Calculated properties

crystal  symmetry  case  functional  remark  result
α-quartz SiO2  P3221  F substitutional on O complexed with a missing Si atom, charge +1, atom: O with 2 O at 1.42 to 1.49 Å, part of the defect  PBEsol ΔSCF on r2SCAN geometries  such values missed their lab check; an unsure alignment; less sure, as charge may have moved towards the hole  O 1s core-electron binding energy shift (ΔCEBE) relative to the pristine lattice 3.18 eV
indium zinc oxide (amorphous, 1 In per 3 Zn)  -  O atom (neighbours Zn at 1.97 Å (which has 4 O), Zn at 2.00 Å (4 O), Zn at 2.05 Å (4 O), Zn at 2.16 Å (4 O); 1.97 Å from the defect) at an O vacancy (charge +2; the missing O was bonded to 2 In and 2 Zn; nearest metals Zn at 1.8 Å, Zn at 2.4 Å, In at 2.6 Å, Zn at 2.6 Å and In at 2.7 Å)  r2SCAN ΔSCF  not checked against measurements; a learned potential made the glass; without the cell's charged background, about 0.2 eV higher per unit of positive charge  EB(O 1s) − ⟨EB(O 1s, defect-free film)⟩ 0.59 eV
amorphous Al2O3 between Mo(110) electrodes with 6.2 more O per nm²  -  O atom (bonded to 3 Al at 1.95 to 2.02 Å and 2 Mo at 2.41 to 2.50 Å; 2.7 Å from the defect's centre; 2.2 Å into the amorphous Al2O3 from the electrode's outer plane) at an O vacancy (1.2 Å outside the electrode's outer plane) in a stack  PBEsol ΔSCF on r2SCAN geometries  atoms' shifts narrowly missed their lab check; one small model of the interface; the stack has a lower, rebuilt form; the shift's zero is unsure by a few tenths of an eV  O 1s CLS vs. the mean BE 3–5.5 Å from the metal in defect-free a-Al2O3 -1.19 eV; O 1s initial-state BE shift relative to the average for atoms between 3 and 5.5 Å from the metal in pristine amorphous Al2O3 0.03 eV; core-hole screening contribution to the O 1s binding energy shift, referenced to the average over sites 3–5.5 Å from the metal in defect-free a-Al2O3 -1.22 eV
amorphous InGaZn4O7 with an amorphous Al2O3 overlayer  -  O atom (bonded to 2 Al at 1.78 to 1.81 Å and 1 Zn at 2.20 Å; 4.1 Å from the defect's centre; 0.6 Å into the amorphous Al2O3 from the interface) at an O vacancy with 2 N in place of 2 O beside it (charge +3; spin moment 1 μB; 1.3 Å into the amorphous Al2O3 from the interface) in a stack  r2SCAN ΔSCF on HSE06 geometries  atoms' shifts narrowly missed their lab check; one small model of the interface; the mean of any spin-split line; includes a wider rearrangement of the stack; atoms move off their sites  O 1s BE shift vs. the same atom without the defect 1.49 eV